First-principles data

[DFT-PBEsol] TiMn2Ga3 (Cmmm): unit cell dimension a = 3.820 angstrom, unit-cell parameter b = 11.36 angstrom, length of lattice vector c = 3.784 angstrom, density = 7.421 g cm⁻³, mean nearest-neighbor separation = 2.644 angstrom, shortest interatomic distance = 2.622 angstrom